Task: estimate the r2SCAN shifted to the HSE06 gap result for Tl2MgSiS4 (I-42m).
Answer: refractive index for 589 nm light polarised normal to the c axis 2.81 and refractive index along the c axis at 589 nm 2.95